Task: estimate the r2SCAN+rVV10 result for the (31-1) surface of Cu2CdSnTe2Se2 (C2) (remark: may be polar).
Answer: surface energy 0.51 J/m²